Simulation summary

Task: estimate the PBEsol at r2SCAN's lattice result for nitrogen at a substitutional site neighboring aluminum at a substitutional site (N_C–Al_C) in diamond (carbon) (q = -1, point group Cs).
Answer: mean distance from N to 2 C neighbours (for the defect's N) 1.412 Å